Calculated properties

1. α-Al2O3, germanium-vacancy pair (Ge_Al–Va_Al), in the q = -2 charge state: r2SCAN Al Bader charge (one atom, 5.5 Å from the defect center) 2.53 e, Al Bader charge (one atom, 5.9 Å from the defect center) 2.52 e
2. gas-phase reaction NbI2 → NbI + I: ωB97M(2)//PBE0-D3(BJ) (remark: not checked against measurements) bond dissociation enthalpy at 298 K 356.6 kJ/mol